Simulation summary

Compound	Space group	Theory	Remark	Energy of mixing from Cs2TcFCl5 and Tl2TcFCl5 in the I4mm structure [meV/atom]
CsTlTcFCl5	Imm2	optB88-vdW	doubtful: it includes the strain energy of another functional's geometry	4.846